Within r²SCAN + T-matrix and Boltzmann transport, substitutional antimony on the indium site (Sb<sub>In</sub>) in AsIn (defect charge +2, concentration 1e20 cm⁻³, carrier-phonon scattering not included) (remark: this method missed its lab check on dopants that give free carriers; the defect's scattering is probably a little low; the host's gap nearly or wholly closes in this functional) is found to have a lattice contribution to thermal conductivity at 300 K including boundary scattering with L<sub>b</sub> = 20 nm of 2.86 W m-1 K-1, a lattice contribution to thermal conductivity at 300 K including boundary scattering with L<sub>b</sub> = 100 nm of 6.15 W m-1 K-1 and a lattice contribution to thermal conductivity at 300 K including boundary scattering with L<sub>b</sub> = 1000 nm of 12.7 W m-1 K-1.